[SCAN+rVV10] LaPdSb [F-43m]: CBM effective mass = 0.42 m_e
[HSE06] IrGe2 [Pnnm]: E_form = -0.3 eV/atom
[HSE03+SOC] LaPdP [P-6m2]: DOS within ~0.2 eV of EF = 0.249 states/eV per atom, average Fermi velocity = 3.492 10⁵ m/s
[WC] MoCu3 [P4/mmm], on the lattice of TaCu3: DOS within ~0.2 eV of EF = 0.648 states/eV per atom, average Fermi velocity = 4.500 10⁵ m/s